First-principles data

With r2SCAN+rVV10, we obtain for monoclinic ordered In2Se2.5S0.5 [C2/m] a perceptual lightness L* of 63, a CIELAB a* of 0.00, a b* value of -5 and a C* of 5.